DFT results

Within r²SCAN, Nb₃W₂Al (P4/mmm) (in the unit cell of V₃W₂Al) is found to have a density of states within about 0.2 eV of the Fermi level of 0.526 states/eV per atom, a Drude plasma energy (mean over directions) of 4.827 eV, a Drude plasma energy (in the basal plane) of 4.784 eV, a Drude plasma energy (along c) of 4.914 eV, a resistivity times mean free path, ρλ (mean over directions) of 11.14 10⁻¹⁶ Ω m² and a resistivity times mean free path, ρλ (in the basal plane) of 11.56 10⁻¹⁶ Ω m².

Within GGA-PBEsol, TaW (Cmme) is found to have a density of states within about 0.2 eV of the Fermi level of 0.677 states/eV per atom, a mean Fermi velocity of 5.975 10⁵ m/s, a Drude plasma energy (mean over directions) of 7.292 eV and a resistivity times mean free path, ρλ (mean over directions) of 7.006 10⁻¹⁶ Ω m².

Ba₄LiZn (P4/mmm) was studied in HSE, where its density of states within about 0.2 eV of the Fermi level equals 1.065 states/eV per atom, its shear modulus (Hill average) equals 7.31 GPa, its Young's modulus (Hill average) equals 17.96 GPa, its elastic constant C11 equals 24.34 GPa, its elastic constant C12 equals 4.34 GPa and its elastic constant C13 equals 5.74 GPa.

Ba₃LaO₄ (I4/mmm) was studied in OFR2, where its density of states within about 0.2 eV of the Fermi level equals 0.241 states/eV per atom.